Task: estimate the LDA result for In4Sb2AsP in P-42m (remark: doubtful: it includes the strain energy of another functional's geometry).
Answer: enthalpy of mixing ΔH_mix from the P-43m end members In4Sb3As and In4AsP3 24.22 meV/atom